DFT results

fcc Rh Σ9 (114)[1-10] symmetrical tilt grain boundary with Mg impurity (solute replacing Rh at the GB plane, 1.23 nm² of boundary per solute atom) was studied in r2SCAN (remark: this method missed its lab check), where its impurity segregation energy with respect to the substitutional position in bulk Rh (negative = attractive) equals -0.22 eV.